Simulation summary

- triclinic Rb₂TiSe₃ [#2]: r²SCAN+rVV10 shifted to the HSE06 gap RI at 589 nm (vibration direction 7° from a) 2.21, n(589 nm, E nearly ⊥ ac) 2.38, refractive index n for 589 nm light polarised almost normal to the a–b plane 2.49